DFT results

formula & system & method & E_def,surf [eV] & ΔE_int of the deformed adsorbate and slab [eV] & nonlocal dispersion component of E_ads [eV] & adsorption ΔZPE [eV] & maximum adsorbate vibrational wavenumber (harmonic approximation) [cm-1] \\
\hline
atomic Cl adsorbed on α-cristobalite SiO2(101) with 4.9 Cl per nm² & adsorbate loading of 0.61 per nm² & r²SCAN+rVV10 & 0.03 & -0.42 & -0.13 & 0.01 & 105 \\